DFT results

Crystal, Space group, Case, Functional, Remark, Result
LiCaRuGa3, R3m, -1.5% (0001) biaxial strain, GGA-PBEsol, -, volume per atom 16.9 Å³/atom
KAgAl2S4, I-42m, -, DD-RSH-CAM, -, computed Eg 3.64 eV
Ta4Nb3, I4/mmm, -, r²SCAN, without LO-TO splitting, maximum zone-center phonon frequency (no LO-TO splitting) 197 cm⁻¹
Nb2CrMo3, R-3m, -, GGA-PBEsol, -, polycrystalline longitudinal elastic wave velocity vl 5.692 km s⁻¹; transverse sound velocity vt of the polycrystalline aggregate 2.199 km s⁻¹; Debye temperature derived from elastic moduli 295.0 K